DFT results

4H-SiC, oxygen substituting for carbon, 4H, q = 0, Cs symmetry; RPBE at r2SCAN's lattice; ⟨d(O–Si)⟩ over 2 Si neighbors of the defect O: 1.704 angstrom
diamond cubic Si, fluorine–oxygen defect pair (F_i–O_i), Cs geometry, charge q = -1; RPBE at r2SCAN's lattice; ⟨d(O–Si)⟩ (defect O, 2 neighbors, 64-site cell, 1 k-point): 1.665 angstrom; F-Si bond distance at the defect in the 64-site cell with one k-point: 1.933 angstrom